Calculated properties

crystal & case & theory & remark & ⁶⁷Zn NQCC (C_Q) [MHz] & ηQ \\
\hline
amorphous InGaZnO4 generated with a cooling rate of 270 K/ps & Zn atom (bonded to 4 O at 1.92 to 2.04 Å), defect-free, quenched sample 6 & r2SCAN & such values missed their lab check; a learned potential made the glass & 29.5 & 0.18 \\